Calculated properties

Crystal; Space group; Case; Theory; Remark; Energy of formation [eV]
triclinic MgSc3N; P1; V_Sc (q = 0) defect (site 3 of 6), 30-atom supercell, elemental reference states; WC; doubtful: it includes the strain energy of another functional's geometry; 1.63
tetragonal La2AgAl7; P4mm; V_Ag (q = 0) defect, 40-atom supercell, elemental reference states; DFT-PBEsol; -; 1.15
monoclinic In7GaSe7S; Pm; V_In (q = 0) defect (site 6 of 7), 32-atom supercell, elemental reference states; MACE-MPA-0+D3(BJ) (machine-learned potential); -; 2.06
cubic Y3Fe4Si4; I-43m; V_Y (q = 0) defect, 33-atom supercell, elemental reference states; MS-PBEl; doubtful: it includes the strain energy of another functional's geometry; 3.54
Cu4Al3; R-3; neutral Al-on-Cu antisite (next to 6 Al and 8 Cu), 28-atom cell, Cu-rich; DFT-r2SCAN; -; 1.15
rhombohedral InGa3Al3N7; R3m; V_Ga (q = 0) defect (site 2 of 3), 42-atom supercell, elemental reference states; DFT-r2SCAN; -; 7.27
tetragonal Ca2Au4AgGa3; P-4m2; V_Ga (q = 0) defect (8-fold site), 30-atom supercell, elemental reference states; DFT-r2SCAN; -; 1.11
monoclinic HfTi2GeO8; Pm; H_i (q = 0) defect, 24-atom supercell, elemental reference states; DFT-HSE06; doubtful: it includes the strain energy of another functional's geometry; 1.30
W5Mo7; P2/m; neutral Mo vacancy (site 2 of 4), 24-atom cell, W-rich; r2SCAN+D3(BJ)-ATM; -; 3.51
YGe2TaO8; I-4; neutral O vacancy (site 1 of 2), 24-atom cell, from the pure elements; LAK; doubtful: it includes the strain energy of another functional's geometry; 4.10
cubic HfFe5; F-43m; C_i (q = 0) defect, 24-atom host supercell, Fe-rich regime; DFT-HSE06; doubtful: it includes the strain energy of another functional's geometry; 1.33
CaLa2Ag6; P6/mmm; neutral Ag interstitial, 27-atom cell, from the pure elements; DFT-PBEsol; -; 0.18
half-Heusler YbPtSb; -; Yb_Pt (q = 0) defect, 24-atom supercell, elemental reference states; OFR2; doubtful: it includes the strain energy of another functional's geometry; 1.86
W3MoS3Te5; P1; neutral S vacancy (site 3 of 3), 24-atom cell, from the pure elements; DFT-HSE06; doubtful: it includes the strain energy of another functional's geometry; 3.81
rhombohedral Zr4Co7Ge3Si3; R3m; Si_Co (q = 0) defect (6-fold site), 34-atom supercell, elemental reference states; DFT-r2SCAN; -; 2.87
tetragonal ZrIr2Pd; P4/mmm; V_Pd (q = 0) defect, 32-atom supercell, elemental reference states; DFT-r2SCAN; doubtful; 2.58